amorphous In-Ga-Zn oxide (In:Ga:Zn = 1:4:1), O atom (bonded to 1 In, 2 Ga and 1 Zn; 3.81 Å from the defect) at an O vacancy (charge 0; the missing O was bonded to 3 Ga; nearest metals Ga at 2.2 Å, Ga at 2.3 Å, Ga at 2.3 Å, Zn at 2.8 Å and Ga at 3.1 Å)
functional: HSE06 on r2SCAN geometries
remark: such values missed their lab check; a learned potential made the glass; includes a lasting rearrangement of the glass
¹⁷O quadrupolar coupling constant C_Q: -2.36 MHz

amorphous Ga-Zn oxide (Ga:Zn = 1:1), O atom (bonded to 1 Ga and 3 Zn; 3.00 Å from the defect) at interstitial H (charge +1; as a hydroxyl; nearest metals Ga at 2.4 Å, Zn at 2.4 Å, Ga at 2.7 Å, Ga at 2.7 Å and Zn at 2.9 Å)
functional: LAK on r2SCAN geometries
remark: such values missed their lab check; a learned potential made the glass; includes a lasting rearrangement of the glass
¹⁷O quadrupolar coupling constant C_Q: 1.51 MHz

amorphous mixed oxide of indium, gallium and zinc in the atomic proportions 1:3:2, O atom (of a hydroxyl; neighbours Zn at 2.05 Å (which has 4 O), Zn at 2.15 Å (4 O), In at 2.30 Å (5 O); H at 0.970 Å; 0.97 Å from the defect) at interstitial H (charge -1; as a hydroxyl; nearest metals Zn at 2.6 Å, Zn at 2.7 Å, Ga at 2.7 Å, In at 2.8 Å and Ga at 2.9 Å)
functional: HSE06 on r2SCAN geometries
remark: such values missed their lab check; a learned potential made the glass; metals trap two of the electrons, and in HSE06 such forms are almost never as stable as charge +1
¹⁷O quadrupolar coupling constant C_Q: -5.27 MHz
quadrupolar asymmetry parameter ηQ: 0.47

a-In-Zn-O (cation ratio In:Zn = 5:1), O atom (bonded to 4 In; 3.60 Å from the defect) at an O vacancy with one H 2.8 Å away (charge -1; as H on metal; the missing O was bonded to 3 In; the metals nearest to the vacant site are In at 1.5 Å, In at 1.9 Å, In at 2.3 Å, In at 2.8 Å and In at 3.4 Å)
functional: LAK on r2SCAN geometries
remark: such values missed their lab check; a learned potential made the glass; metals trap two of the electrons, and in HSE06 such forms are almost never as stable as charge +1
¹⁷O quadrupolar coupling constant C_Q: -2.34 MHz